Simulation summary

When a surface Zn atom (bonded to 3 O, and to Cl of the adsorbate; 2.6 Å below the adsorbate-free surface's top heavy atom) beside reacted MoO2Cl2 (split into ClMoO2 (on F, O and Zn) and Cl (on Zn)) on fluorinated wurtzite ZnO(10-10), with 11.9 F per nm² (coverage 0.75 per nm²) is calculated with r2SCAN ΔSCF on r2SCAN+rVV10 geometries (remark: its lab check passed, but had no case like this; the surface is metastable, as it has a lower form; other products may be lower), the ΔE_B(Zn 2p3/2) relative to the substrate line is 0.23 eV, the initial-state Zn 2p3/2 chemical shift referenced to the substrate signal is 0.14 eV and the final-state (screening) contribution to the Zn 2p3/2 binding energy shift from the substrate line is 0.09 eV.
When a surface Zn atom (bonded to 4 O; 1.7 Å below the adsorbate-free surface's top heavy atom) beside reacted ZnEt2 (split into C2H5Zn (on O) and C2H5 (on In)) on bare amorphous InGaZnO4 (coverage 0.86 per nm²) is calculated with PBEsol ΔSCF on r2SCAN+rVV10 geometries (remark: its lab check passed, but had no case like this; one small patch, and a learned potential made the glass; other products may be lower), the ΔE_B(Zn 2p3/2) relative to the substrate line is 0.40 eV.